Relaxed structures from a DFT study of GaMe3 adsorbed on bare tetragonal W2N(001), of the β-Mo2N type

They can include metastable forms and reference structures, such as a clean host or a free molecule. Learned potentials proposed many of the starting structures, and made any amorphous part.

A slab (C3GaH9N32W64), relaxed in r2SCAN+rVV10 with the first 48 atoms held:
109
Lattice="12.1025 0 0 0 12.1025 0 0 0 27" pbc="T T F"
W 3.026 0 5
W 9.077 0 5
W 0 3.026 5
W 6.051 3.026 5
W 3.026 6.051 5
W 9.077 6.051 5
W 0 9.077 5
W 6.051 9.077 5
N 4.538 1.513 5.143
N 10.59 1.513 5.143
N 1.513 4.538 5.143
N 7.564 4.538 5.143
N 4.538 7.564 5.143
N 10.59 7.564 5.143
N 1.513 10.59 5.143
N 7.564 10.59 5.143
W 0 0 5.286
W 6.051 0 5.286
W 3.026 3.026 5.286
W 9.077 3.026 5.286
W 0 6.051 5.286
W 6.051 6.051 5.286
W 3.026 9.077 5.286
W 9.077 9.077 5.286
W 1.513 1.513 6.96
W 7.564 1.513 6.96
W 4.538 4.538 6.96
W 10.59 4.538 6.96
W 1.513 7.564 6.96
W 7.564 7.564 6.96
W 4.538 10.59 6.96
W 10.59 10.59 6.96
N 3.026 0 7.103
N 9.077 0 7.103
N 0 3.026 7.103
N 6.051 3.026 7.103
N 3.026 6.051 7.103
N 9.077 6.051 7.103
N 0 9.077 7.103
N 6.051 9.077 7.103
W 4.538 1.513 7.246
W 10.59 1.513 7.246
W 1.513 4.538 7.246
W 7.564 4.538 7.246
W 4.538 7.564 7.246
W 10.59 7.564 7.246
W 1.513 10.59 7.246
W 7.564 10.59 7.246
W 12.083 0.018 9.063
N 1.49 1.499 9.07
N 7.574 1.509 9.068
W 9.083 3.019 9.115
N 4.522 4.525 9.087
N 10.594 4.529 9.068
W 0.002 6.045 9.142
W 6.051 6.053 9.142
N 1.508 7.563 9.077
N 7.578 7.581 9.087
W 3.033 9.068 9.133
N 4.54 10.594 9.076
N 10.603 10.611 9.07
W 6.059 12.099 9.141
W 2.997 2.997 9.171
W 9.108 9.105 9.172
W 3.041 0.021 9.341
W 6.05 3.035 9.332
W 3.03 6.048 9.342
W 9.07 6.053 9.333
W 6.054 9.072 9.341
W 12.08 9.063 9.344
W 0.022 3.037 9.363
W 9.064 12.079 9.36
W 1.548 10.556 10.937
W 4.567 1.517 10.982
W 10.561 1.538 11.015
W 7.568 4.533 10.971
W 1.519 4.558 10.989
W 10.586 7.535 10.984
W 4.536 7.567 10.972
W 7.545 10.583 10.988
W 7.513 1.499 11.068
W 1.629 1.588 11.119
W 4.577 4.57 11.088
W 10.601 4.586 11.069
W 7.531 7.526 11.088
W 1.506 7.576 11.079
W 10.511 10.487 11.125
W 4.526 10.597 11.078
N 0.051 12.064 11.177
N 9.048 3.056 11.267
N 3.1 3.093 11.383
N 0.014 6.06 11.366
N 6.048 6.054 11.383
N 9.01 9.005 11.379
N 3.042 9.061 11.357
N 6.042 12.087 11.365
Ga 11.827 0.255 13.171
H 2.096 1.683 13.247
H 9.51 2.03 13.221
H 10.406 9.937 13.204
C 10.518 1.788 13.562
C 1.484 0.95 13.823
H 11.068 2.705 13.768
C 11.063 10.613 13.799
H 2.18 0.158 14.096
H 11.849 9.952 14.161
H 10.319 1.288 14.521
H 10.409 10.889 14.633
H 1.23 1.532 14.716

A slab (C3GaH9N32W64), relaxed in r2SCAN+rVV10 with the first 48 atoms held:
109
Lattice="12.1025 0 0 0 12.1025 0 0 0 27" pbc="T T F"
W 3.026 0 5
W 9.077 0 5
W 0 3.026 5
W 6.051 3.026 5
W 3.026 6.051 5
W 9.077 6.051 5
W 0 9.077 5
W 6.051 9.077 5
N 4.538 1.513 5.143
N 10.59 1.513 5.143
N 1.513 4.538 5.143
N 7.564 4.538 5.143
N 4.538 7.564 5.143
N 10.59 7.564 5.143
N 1.513 10.59 5.143
N 7.564 10.59 5.143
W 0 0 5.286
W 6.051 0 5.286
W 3.026 3.026 5.286
W 9.077 3.026 5.286
W 0 6.051 5.286
W 6.051 6.051 5.286
W 3.026 9.077 5.286
W 9.077 9.077 5.286
W 1.513 1.513 6.96
W 7.564 1.513 6.96
W 4.538 4.538 6.96
W 10.59 4.538 6.96
W 1.513 7.564 6.96
W 7.564 7.564 6.96
W 4.538 10.59 6.96
W 10.59 10.59 6.96
N 3.026 0 7.103
N 9.077 0 7.103
N 0 3.026 7.103
N 6.051 3.026 7.103
N 3.026 6.051 7.103
N 9.077 6.051 7.103
N 0 9.077 7.103
N 6.051 9.077 7.103
W 4.538 1.513 7.246
W 10.59 1.513 7.246
W 1.513 4.538 7.246
W 7.564 4.538 7.246
W 4.538 7.564 7.246
W 10.59 7.564 7.246
W 1.513 10.59 7.246
W 7.564 10.59 7.246
W 0.002 -0.001 9.141
W 6.05 0.002 9.139
N 1.526 1.522 9.082
N 7.562 1.522 9.069
W 3.038 3.037 9.145
W 9.066 3.041 9.134
N 10.579 4.543 9.073
N 4.562 4.553 9.072
W 12.094 6.05 9.138
N 1.512 7.56 9.075
N 7.558 7.552 9.057
W 3.027 9.082 9.143
W 9.054 9.055 9.141
N 4.547 10.588 9.08
N 10.581 10.577 9.079
W 6.077 6.044 9.152
W 9.092 0.009 9.332
W 12.095 3.013 9.337
W 3.02 6.043 9.335
W 0.012 9.088 9.337
W 3.018 12.095 9.344
W 6.046 3.022 9.351
W 9.068 6.062 9.367
W 6.065 9.066 9.357
W 4.537 1.501 10.975
W 10.588 1.516 10.98
W 1.498 4.54 10.974
W 4.5 7.581 10.971
W 10.62 7.572 10.971
W 1.517 10.587 10.982
W 7.571 10.623 10.97
W 1.495 1.499 11.085
W 7.55 1.46 11.071
W 4.425 4.444 11.077
W 7.573 4.523 11.051
W 10.629 4.559 11.076
W 1.52 7.555 11.078
W 7.654 7.642 11.146
W 4.551 10.578 11.084
W 10.631 10.63 11.081
N 9.103 2.994 11.289
N 5.973 6.064 11.293
N 9.136 9.146 11.318
N 0.015 0.007 11.375
N 2.97 2.974 11.39
N 0.011 6.061 11.364
N 3.01 9.091 11.364
N 6.034 12.095 11.37
H 8.287 3.785 13.11
H 8.366 8.34 13.201
Ga 6.495 6.076 13.286
C 7.522 4.365 13.642
C 7.573 7.761 13.69
H 6.799 3.652 14.037
H 4.179 5.248 14.078
H 4.221 7.013 14.083
H 6.864 8.474 14.106
C 4.809 6.116 14.298
H 8.104 4.787 14.471
H 8.125 7.283 14.509
H 5.029 6.108 15.37

A slab (C3GaH9N32W64), relaxed in r2SCAN+rVV10 with the first 48 atoms held:
109
Lattice="12.1025 0 0 0 12.1025 0 0 0 27" pbc="T T F"
W 3.026 0 5
W 9.077 0 5
W 0 3.026 5
W 6.051 3.026 5
W 3.026 6.051 5
W 9.077 6.051 5
W 0 9.077 5
W 6.051 9.077 5
N 4.538 1.513 5.143
N 10.59 1.513 5.143
N 1.513 4.538 5.143
N 7.564 4.538 5.143
N 4.538 7.564 5.143
N 10.59 7.564 5.143
N 1.513 10.59 5.143
N 7.564 10.59 5.143
W 0 0 5.286
W 6.051 0 5.286
W 3.026 3.026 5.286
W 9.077 3.026 5.286
W 0 6.051 5.286
W 6.051 6.051 5.286
W 3.026 9.077 5.286
W 9.077 9.077 5.286
W 1.513 1.513 6.96
W 7.564 1.513 6.96
W 4.538 4.538 6.96
W 10.59 4.538 6.96
W 1.513 7.564 6.96
W 7.564 7.564 6.96
W 4.538 10.59 6.96
W 10.59 10.59 6.96
N 3.026 0 7.103
N 9.077 0 7.103
N 0 3.026 7.103
N 6.051 3.026 7.103
N 3.026 6.051 7.103
N 9.077 6.051 7.103
N 0 9.077 7.103
N 6.051 9.077 7.103
W 4.538 1.513 7.246
W 10.59 1.513 7.246
W 1.513 4.538 7.246
W 7.564 4.538 7.246
W 4.538 7.564 7.246
W 10.59 7.564 7.246
W 1.513 10.59 7.246
W 7.564 10.59 7.246
N 1.501 1.507 9.057
N 7.573 1.511 9.069
W 3.003 3.002 9.141
W 9.093 3.015 9.134
N 4.526 4.529 9.079
N 10.595 4.528 9.073
W 12.101 6.043 9.138
W 6.05 6.053 9.141
N 1.509 7.564 9.075
N 7.573 7.577 9.082
W 3.03 9.078 9.143
W 9.089 9.089 9.145
N 4.536 10.598 9.08
N 10.605 10.613 9.072
W 6.054 12.101 9.139
W 12.095 0.026 9.152
W 6.061 3.041 9.332
W 9.065 6.044 9.337
W 3.037 6.062 9.338
W 6.043 9.069 9.344
W 12.095 9.071 9.334
W 3.015 0.013 9.358
W 0.011 3.017 9.368
W 9.073 12.097 9.351
W 4.572 1.52 10.97
W 7.567 4.537 10.979
W 1.521 4.569 10.972
W 10.592 7.549 10.974
W 4.536 7.568 10.982
W 1.53 10.551 10.971
W 7.552 10.589 10.974
W 7.512 1.499 11.071
W 10.574 1.522 11.051
W 1.591 1.603 11.147
W 4.579 4.579 11.081
W 10.61 4.577 11.075
W 7.551 7.546 11.085
W 1.504 7.572 11.078
W 10.496 10.476 11.077
W 4.527 10.602 11.084
N 3.094 3.085 11.319
N 9.045 3.052 11.289
N 0.013 12.024 11.293
N 0.01 6.063 11.364
N 6.058 6.066 11.375
N 9.025 9.021 11.39
N 3.04 9.062 11.365
N 6.044 12.085 11.37
H 9.844 2.241 13.11
H 2.3 2.307 13.201
Ga 0.025 0.444 13.286
C 10.417 1.472 13.641
C 1.709 1.524 13.691
H 9.701 0.75 14.035
H 2.414 0.811 14.117
H 11.307 10.231 14.084
H 0.969 10.274 14.082
C 0.072 10.862 14.299
H 10.842 2.049 14.473
H 1.229 2.084 14.504
H 0.068 11.084 15.371

A slab (C3GaH9N32W64), relaxed in r2SCAN+rVV10 with the first 48 atoms held:
109
Lattice="12.1025 0 0 0 12.1025 0 0 0 27" pbc="T T F"
W 3.026 0 5
W 9.077 0 5
W 0 3.026 5
W 6.051 3.026 5
W 3.026 6.051 5
W 9.077 6.051 5
W 0 9.077 5
W 6.051 9.077 5
N 4.538 1.513 5.143
N 10.59 1.513 5.143
N 1.513 4.538 5.143
N 7.564 4.538 5.143
N 4.538 7.564 5.143
N 10.59 7.564 5.143
N 1.513 10.59 5.143
N 7.564 10.59 5.143
W 0 0 5.286
W 6.051 0 5.286
W 3.026 3.026 5.286
W 9.077 3.026 5.286
W 0 6.051 5.286
W 6.051 6.051 5.286
W 3.026 9.077 5.286
W 9.077 9.077 5.286
W 1.513 1.513 6.96
W 7.564 1.513 6.96
W 4.538 4.538 6.96
W 10.59 4.538 6.96
W 1.513 7.564 6.96
W 7.564 7.564 6.96
W 4.538 10.59 6.96
W 10.59 10.59 6.96
N 3.026 0 7.103
N 9.077 0 7.103
N 0 3.026 7.103
N 6.051 3.026 7.103
N 3.026 6.051 7.103
N 9.077 6.051 7.103
N 0 9.077 7.103
N 6.051 9.077 7.103
W 4.538 1.513 7.246
W 10.59 1.513 7.246
W 1.513 4.538 7.246
W 7.564 4.538 7.246
W 4.538 7.564 7.246
W 10.59 7.564 7.246
W 1.513 10.59 7.246
W 7.564 10.59 7.246
W 9.068 3.03 9.046
W 0.004 0.001 9.149
N 1.529 1.511 9.07
N 7.577 1.524 9.062
W 3.041 3.04 9.124
N 4.535 4.539 9.074
N 10.583 4.528 9.068
W 6.035 6.054 9.114
N 1.497 7.565 9.077
N 7.56 7.563 9.068
W 3.019 9.084 9.14
W 9.075 9.066 9.144
N 4.544 10.607 9.079
N 10.592 10.586 9.073
W 6.077 0.042 9.166
W 12.072 6.045 9.152
W 0.004 3.02 9.333
W 6.09 3.056 9.316
W 3.015 6.068 9.331
W 9.097 6.067 9.335
W 0.002 9.077 9.343
W 6.051 9.078 9.335
W 3.032 0.004 9.357
W 9.074 12.076 9.357
W 10.581 1.541 10.945
W 1.515 4.536 10.975
W 7.552 4.467 11.011
W 4.525 7.57 10.971
W 10.576 7.565 10.983
W 7.565 10.543 10.972
W 1.516 10.581 10.964
W 1.422 1.499 11.07
W 4.51 1.522 11.131
W 4.601 4.512 11.095
W 10.663 4.604 11.082
W 1.539 7.552 11.08
W 7.588 7.557 11.072
W 4.534 10.517 11.076
W 10.6 10.598 11.075
W 7.446 1.464 11.207
N 9.111 3.018 11.162
N 2.947 3.045 11.275
N 6.039 6.11 11.277
N 6.028 11.982 11.341
N 0.022 6.096 11.39
N 2.997 9.076 11.39
N 9.094 9.07 11.375
N 12.086 12.08 11.394
Ga 6.061 3.079 12.836
H 8.784 0.219 13.303
H 3.237 0.401 13.297
C 8.053 1.039 13.297
C 4.054 1.136 13.27
H 4.885 0.685 13.821
H 8.531 1.888 13.798
H 3.708 2.005 13.838
H 7.23 0.71 13.94
C 6.04 3.299 14.796
H 5.162 3.872 15.097
H 6.933 3.854 15.093
H 6.03 2.34 15.314

A slab (C3GaH9N32W64), relaxed in r2SCAN+rVV10 with the first 48 atoms held:
109
Lattice="12.1025 0 0 0 12.1025 0 0 0 27" pbc="T T F"
W 3.026 0 5
W 9.077 0 5
W 0 3.026 5
W 6.051 3.026 5
W 3.026 6.051 5
W 9.077 6.051 5
W 0 9.077 5
W 6.051 9.077 5
N 4.538 1.513 5.143
N 10.59 1.513 5.143
N 1.513 4.538 5.143
N 7.564 4.538 5.143
N 4.538 7.564 5.143
N 10.59 7.564 5.143
N 1.513 10.59 5.143
N 7.564 10.59 5.143
W 0 0 5.286
W 6.051 0 5.286
W 3.026 3.026 5.286
W 9.077 3.026 5.286
W 0 6.051 5.286
W 6.051 6.051 5.286
W 3.026 9.077 5.286
W 9.077 9.077 5.286
W 1.513 1.513 6.96
W 7.564 1.513 6.96
W 4.538 4.538 6.96
W 10.59 4.538 6.96
W 1.513 7.564 6.96
W 7.564 7.564 6.96
W 4.538 10.59 6.96
W 10.59 10.59 6.96
N 3.026 0 7.103
N 9.077 0 7.103
N 0 3.026 7.103
N 6.051 3.026 7.103
N 3.026 6.051 7.103
N 9.077 6.051 7.103
N 0 9.077 7.103
N 6.051 9.077 7.103
W 4.538 1.513 7.246
W 10.59 1.513 7.246
W 1.513 4.538 7.246
W 7.564 4.538 7.246
W 4.538 7.564 7.246
W 10.59 7.564 7.246
W 1.513 10.59 7.246
W 7.564 10.59 7.246
W 0.028 6.065 8.988
N 1.499 7.562 9.031
W 6.066 0 9.136
N 1.513 1.502 9.081
N 7.569 1.521 9.075
W 3.035 3.004 9.113
N 4.528 4.541 9.069
N 10.603 4.549 9.091
W 6.031 6.052 9.141
N 7.555 7.572 9.067
N 4.538 10.576 9.077
N 10.596 10.583 9.076
W 0.012 12.091 9.119
W 9.097 3.039 9.154
W 3.002 9.04 9.166
W 9.092 9.085 9.155
W 0.002 3.045 9.319
W 6.044 3.026 9.338
W 9.048 6.06 9.328
W 6.047 9.081 9.335
W 3.035 12.092 9.331
W 9.056 12.087 9.338
W 3.031 6.102 9.351
W 0.025 9.077 9.38
W 4.544 1.501 10.973
W 10.648 1.556 11.049
W 1.438 4.484 10.987
W 7.511 4.546 10.957
W 10.551 7.434 10.964
W 4.557 7.565 10.986
W 1.521 10.619 10.982
W 7.564 10.596 10.981
W 7.556 1.504 11.077
W 1.469 1.593 11.111
W 4.523 4.569 11.072
N 0.075 6.066 11.058
W 7.561 7.588 11.065
W 4.54 10.63 11.076
W 10.542 10.598 11.081
W 10.508 4.503 11.177
W 1.616 7.664 11.199
N 3.09 3.007 11.287
N 8.977 3.025 11.349
N 0.015 12.053 11.286
N 6.044 6.073 11.377
N 3.102 9.141 11.393
N 9.067 9.076 11.37
N 6.067 12.096 11.376
Ga 12.083 3.028 12.851
H 10.344 6.944 12.944
C 10.274 5.795 13.005
C 1.487 7.541 13.362
H 9.317 5.67 13.52
H 11.084 5.619 13.716
H 1.252 6.518 13.676
H 0.7 8.191 13.763
H 2.421 7.825 13.857
C 0.073 3.214 14.82
H 0.712 4.053 15.1
H 11.176 3.379 15.225
H 0.483 2.304 15.26

A slab (C3GaH9N32W64), relaxed in r2SCAN+rVV10 with the first 48 atoms held:
109
Lattice="12.1025 0 0 0 12.1025 0 0 0 27" pbc="T T F"
W 3.026 0 5
W 9.077 0 5
W 0 3.026 5
W 6.051 3.026 5
W 3.026 6.051 5
W 9.077 6.051 5
W 0 9.077 5
W 6.051 9.077 5
N 4.538 1.513 5.143
N 10.59 1.513 5.143
N 1.513 4.538 5.143
N 7.564 4.538 5.143
N 4.538 7.564 5.143
N 10.59 7.564 5.143
N 1.513 10.59 5.143
N 7.564 10.59 5.143
W 0 0 5.286
W 6.051 0 5.286
W 3.026 3.026 5.286
W 9.077 3.026 5.286
W 0 6.051 5.286
W 6.051 6.051 5.286
W 3.026 9.077 5.286
W 9.077 9.077 5.286
W 1.513 1.513 6.96
W 7.564 1.513 6.96
W 4.538 4.538 6.96
W 10.59 4.538 6.96
W 1.513 7.564 6.96
W 7.564 7.564 6.96
W 4.538 10.59 6.96
W 10.59 10.59 6.96
N 3.026 0 7.103
N 9.077 0 7.103
N 0 3.026 7.103
N 6.051 3.026 7.103
N 3.026 6.051 7.103
N 9.077 6.051 7.103
N 0 9.077 7.103
N 6.051 9.077 7.103
W 4.538 1.513 7.246
W 10.59 1.513 7.246
W 1.513 4.538 7.246
W 7.564 4.538 7.246
W 4.538 7.564 7.246
W 10.59 7.564 7.246
W 1.513 10.59 7.246
W 7.564 10.59 7.246
W 9.091 9.081 9.03
N 10.58 10.584 9.027
W 6.059 0.004 9.149
N 1.517 1.498 9.077
N 7.57 1.504 9.072
W 3.037 3.025 9.14
W 9.088 3.011 9.112
N 10.591 4.529 9.078
N 4.546 4.551 9.076
W 0.008 6.04 9.114
N 1.506 7.568 9.071
N 7.576 7.577 9.071
W 3.013 9.075 9.146
N 4.533 10.591 9.071
W 6.079 6.076 9.155
W 12.078 12.06 9.161
W 3.021 -0.001 9.338
W 0.016 3.015 9.327
W 6.032 3.011 9.331
W 3.023 6.051 9.341
W 9.088 6.075 9.322
W 6.037 9.083 9.351
W 12.099 9.12 9.36
W 9.096 12.088 9.37
W 7.56 10.562 10.94
W 4.545 1.524 10.975
W 10.607 1.538 10.972
W 1.516 4.528 10.971
W 7.624 4.568 11.038
W 10.487 7.511 11.013
W 4.491 7.573 10.961
W 1.532 10.592 10.987
W 1.51 1.545 11.076
W 7.526 1.51 11.075
W 4.53 4.505 11.076
W 10.565 4.598 11.098
W 1.499 7.584 11.074
N 9.074 9.114 11.136
W 4.545 10.604 11.072
W 7.503 7.452 11.214
W 10.669 10.666 11.202
N 9.095 2.971 11.275
N 0.053 6.042 11.29
N 5.949 6.022 11.339
N 0.061 0.043 11.381
N 3.031 3.01 11.38
N 3.018 9.094 11.381
N 6.043 12.099 11.384
Ga 9.086 6.025 12.859
C 7.064 8.097 13.289
H 6.179 8.751 13.296
C 10.518 10.577 13.367
H 7.884 8.676 13.729
H 10.488 9.538 13.714
H 9.603 11.06 13.731
H 11.358 11.065 13.871
H 6.84 7.282 13.984
C 9.254 5.99 14.827
H 10.125 5.397 15.109
H 9.375 7.002 15.219
H 8.366 5.541 15.274

The free adsorbate (C3GaH9), relaxed in r2SCAN+rVV10:
13
C3GaH9
Ga 0.007 -0.008 0.015
C -1.335 1.421 -0.006
H -1.554 1.716 1.025
H -2.274 1.107 -0.461
H -0.971 2.313 -0.519
C 1.91 0.449 0.119
H 2.312 0.527 -0.896
H 2.491 -0.316 0.636
H 2.077 1.411 0.606
C -0.569 -1.878 -0.098
H 0.21 -2.581 0.196
H -1.455 -2.057 0.514
H -0.85 -2.105 -1.131

A slab (C3GaH9N32W64), relaxed in rev-vdW-DF2 with the first 48 atoms held:
109
Lattice="12.1522 0 0 0 12.1522 0 0 0 27.1107" pbc="T T F"
W 3.038 0 5.021
W 9.114 0 5.021
W 0 3.038 5.021
W 6.076 3.038 5.021
W 3.038 6.076 5.021
W 9.114 6.076 5.021
W 0 9.114 5.021
W 6.076 9.114 5.021
N 4.557 1.519 5.164
N 10.633 1.519 5.164
N 1.519 4.557 5.164
N 7.595 4.557 5.164
N 4.557 7.595 5.164
N 10.633 7.595 5.164
N 1.519 10.633 5.164
N 7.595 10.633 5.164
W 0 0 5.308
W 6.076 0 5.308
W 3.038 3.038 5.308
W 9.114 3.038 5.308
W 0 6.076 5.308
W 6.076 6.076 5.308
W 3.038 9.114 5.308
W 9.114 9.114 5.308
W 1.519 1.519 6.989
W 7.595 1.519 6.989
W 4.557 4.557 6.989
W 10.633 4.557 6.989
W 1.519 7.595 6.989
W 7.595 7.595 6.989
W 4.557 10.633 6.989
W 10.633 10.633 6.989
N 3.038 0 7.132
N 9.114 0 7.132
N 0 3.038 7.132
N 6.076 3.038 7.132
N 3.038 6.076 7.132
N 9.114 6.076 7.132
N 0 9.114 7.132
N 6.076 9.114 7.132
W 4.557 1.519 7.276
W 10.633 1.519 7.276
W 1.519 4.557 7.276
W 7.595 4.557 7.276
W 4.557 7.595 7.276
W 10.633 7.595 7.276
W 1.519 10.633 7.276
W 7.595 10.633 7.276
W 12.135 0.014 9.129
N 1.5 1.51 9.111
N 7.603 1.514 9.112
N 4.544 4.546 9.127
N 10.638 4.549 9.112
N 1.515 7.595 9.118
N 7.606 7.608 9.127
N 4.558 10.636 9.118
N 10.64 10.65 9.109
W 3.015 3.015 9.205
W 9.12 3.032 9.164
W 0.003 6.073 9.18
W 6.075 6.078 9.18
W 3.044 9.107 9.171
W 9.14 9.137 9.205
W 6.081 12.149 9.179
W 3.047 0.015 9.384
W 0.015 3.045 9.403
W 6.075 3.046 9.377
W 3.042 6.075 9.385
W 9.107 6.076 9.377
W 6.078 9.11 9.385
W 12.137 9.107 9.387
W 9.105 12.135 9.403
W 4.582 1.524 11.041
W 1.524 4.575 11.047
W 7.595 4.555 11.034
W 4.554 7.598 11.038
W 10.628 7.569 11.042
W 1.553 10.602 11.009
W 7.577 10.628 11.047
W 7.547 1.508 11.124
W 10.607 1.543 11.08
W 4.587 4.583 11.141
W 10.642 4.602 11.124
W 1.511 7.602 11.134
W 7.568 7.563 11.141
W 4.551 10.642 11.133
W 1.622 1.582 11.165
W 10.574 10.54 11.174
N 9.085 3.068 11.321
N 0.048 12.119 11.252
N 3.098 3.095 11.417
N 0.01 6.084 11.405
N 6.072 6.079 11.416
N 3.053 9.099 11.389
N 9.057 9.057 11.41
N 6.068 12.142 11.405
H 10.505 9.923 13.23
Ga 11.858 0.256 13.278
H 2.083 1.673 13.309
H 9.5 2.012 13.305
C 10.529 1.81 13.634
H 11.064 2.75 13.813
C 1.472 0.961 13.928
C 11.055 10.658 13.878
H 2.167 0.161 14.209
H 11.84 10.036 14.328
H 10.361 1.322 14.616
H 10.308 10.927 14.642
H 1.232 1.575 14.812

A slab (C3GaH9N32W64), relaxed in vdW-DF2 with the first 48 atoms held:
109
Lattice="12.4571 0 0 0 12.4571 0 0 0 27.7911" pbc="T T F"
W 3.115 0 5.146
W 9.343 0 5.146
W 0 3.115 5.146
W 6.228 3.115 5.146
W 3.115 6.228 5.146
W 9.343 6.228 5.146
W 0 9.343 5.146
W 6.228 9.343 5.146
N 4.671 1.557 5.294
N 10.9 1.557 5.294
N 1.557 4.671 5.294
N 7.786 4.671 5.294
N 4.671 7.786 5.294
N 10.9 7.786 5.294
N 1.557 10.9 5.294
N 7.786 10.9 5.294
W 0 0 5.441
W 6.228 0 5.441
W 3.115 3.115 5.441
W 9.343 3.115 5.441
W 0 6.228 5.441
W 6.228 6.228 5.441
W 3.115 9.343 5.441
W 9.343 9.343 5.441
W 1.557 1.557 7.164
W 7.786 1.557 7.164
W 4.671 4.671 7.164
W 10.9 4.671 7.164
W 1.557 7.786 7.164
W 7.786 7.786 7.164
W 4.671 10.9 7.164
W 10.9 10.9 7.164
N 3.115 0 7.311
N 9.343 0 7.311
N 0 3.115 7.311
N 6.228 3.115 7.311
N 3.115 6.228 7.311
N 9.343 6.228 7.311
N 0 9.343 7.311
N 6.228 9.343 7.311
W 4.671 1.557 7.458
W 10.9 1.557 7.458
W 1.557 4.671 7.458
W 7.786 4.671 7.458
W 4.671 7.786 7.458
W 10.9 7.786 7.458
W 1.557 10.9 7.458
W 7.786 10.9 7.458
N 7.802 1.564 9.337
W 9.337 3.096 9.287
W 9.341 9.357 9.308
N 10.886 10.896 9.313
W 6.255 0.027 9.424
N 1.562 1.562 9.363
W 3.128 3.119 9.372
N 4.68 4.674 9.361
N 10.882 4.651 9.362
W 0 6.23 9.42
W 6.229 6.236 9.421
N 1.537 7.787 9.37
N 7.801 7.801 9.361
W 3.088 9.331 9.369
N 4.668 10.896 9.358
W 12.43 12.437 9.439
W 0.001 3.118 9.668
W 6.232 3.095 9.688
W 3.125 6.238 9.676
W 9.342 6.222 9.672
W 6.218 9.328 9.666
W 12.45 9.402 9.714
W 9.367 12.442 9.725
W 3.109 12.451 9.663
W 4.624 1.603 11.332
W 10.858 1.658 11.325
W 1.613 4.619 11.322
W 7.863 4.595 11.319
W 4.613 7.845 11.335
W 10.803 7.833 11.304
W 7.822 10.806 11.317
W 1.644 10.878 11.335
W 1.511 1.528 11.429
W 4.729 4.707 11.433
W 11.042 4.824 11.44
W 7.671 7.636 11.44
W 1.515 7.739 11.444
W 4.721 10.927 11.423
W 7.664 1.385 11.536
N 9.353 3.127 11.471
N 9.332 9.34 11.515
N 3.118 3.112 11.647
W 11.013 11.026 11.58
N 0.047 0.043 11.733
N 6.183 6.191 11.748
N 3.115 9.351 11.657
N 6.168 12.402 11.739
N 0.051 6.28 11.761
C 10.934 10.904 13.79
H 10.016 10.411 14.129
Ga 8.271 1.207 14.156
H 11.778 10.324 14.181
H 10.98 11.89 14.265
H 10.771 1.987 14.517
H 9.682 3.35 14.788
C 9.82 2.282 14.977
H 6.537 11.847 15.017
C 7.386 12.367 15.463
H 8.132 11.631 15.78
H 9.894 2.112 16.054
H 7.05 0.454 16.349

A slab (C3GaH9N32W64), relaxed in rev-vdW-DF2 with the first 48 atoms held:
109
Lattice="12.1522 0 0 0 12.1522 0 0 0 27.1107" pbc="T T F"
W 3.038 0 5.021
W 9.114 0 5.021
W 0 3.038 5.021
W 6.076 3.038 5.021
W 3.038 6.076 5.021
W 9.114 6.076 5.021
W 0 9.114 5.021
W 6.076 9.114 5.021
N 4.557 1.519 5.164
N 10.633 1.519 5.164
N 1.519 4.557 5.164
N 7.595 4.557 5.164
N 4.557 7.595 5.164
N 10.633 7.595 5.164
N 1.519 10.633 5.164
N 7.595 10.633 5.164
W 0 0 5.308
W 6.076 0 5.308
W 3.038 3.038 5.308
W 9.114 3.038 5.308
W 0 6.076 5.308
W 6.076 6.076 5.308
W 3.038 9.114 5.308
W 9.114 9.114 5.308
W 1.519 1.519 6.989
W 7.595 1.519 6.989
W 4.557 4.557 6.989
W 10.633 4.557 6.989
W 1.519 7.595 6.989
W 7.595 7.595 6.989
W 4.557 10.633 6.989
W 10.633 10.633 6.989
N 3.038 0 7.132
N 9.114 0 7.132
N 0 3.038 7.132
N 6.076 3.038 7.132
N 3.038 6.076 7.132
N 9.114 6.076 7.132
N 0 9.114 7.132
N 6.076 9.114 7.132
W 4.557 1.519 7.276
W 10.633 1.519 7.276
W 1.519 4.557 7.276
W 7.595 4.557 7.276
W 4.557 7.595 7.276
W 10.633 7.595 7.276
W 1.519 10.633 7.276
W 7.595 10.633 7.276
W 0.027 6.093 9.044
N 1.521 1.509 9.119
N 7.599 1.527 9.118
N 4.547 4.561 9.113
N 10.643 4.566 9.126
N 1.509 7.598 9.067
N 7.588 7.604 9.112
N 4.557 10.623 9.12
N 10.639 10.626 9.121
W 6.088 0 9.177
W 3.048 3.016 9.156
W 9.132 3.054 9.195
W 6.059 6.075 9.181
W 3.014 9.082 9.203
W 9.13 9.12 9.196
W 0.013 12.141 9.165
W 6.07 3.04 9.383
W -0.001 3.054 9.359
W 3.039 6.123 9.393
W 9.084 6.08 9.37
W 0.025 9.114 9.421
W 6.071 9.117 9.378
W 3.045 12.144 9.376
W 9.095 12.137 9.38
W 4.563 1.51 11.037
W 1.452 4.502 11.041
W 7.543 4.561 11.025
W 10.59 7.474 11.025
W 4.573 7.599 11.045
W 7.597 10.639 11.042
W 1.531 10.661 11.045
W 7.586 1.509 11.132
W 10.683 1.562 11.099
W 4.544 4.588 11.127
N 0.073 6.091 11.123
W 7.587 7.613 11.12
W 10.592 10.642 11.136
W 4.559 10.671 11.131
W 1.471 1.591 11.162
W 10.56 4.537 11.227
N 3.095 3.02 11.329
W 1.609 7.681 11.253
N 0.012 12.108 11.337
N 9.027 3.039 11.387
N 6.066 6.096 11.414
N 9.103 9.112 11.407
N 3.103 9.169 11.425
N 6.09 12.145 11.413
Ga 12.133 3.034 12.932
H 10.363 6.976 13.009
C 10.317 5.818 13.066
C 1.494 7.58 13.426
H 9.357 5.671 13.585
H 11.142 5.65 13.776
H 1.33 6.542 13.762
H 0.662 8.188 13.82
H 2.417 7.937 13.912
C 0.05 3.202 14.919
H 0.723 4.02 15.212
H 11.195 3.404 15.31
H 0.422 2.264 15.352
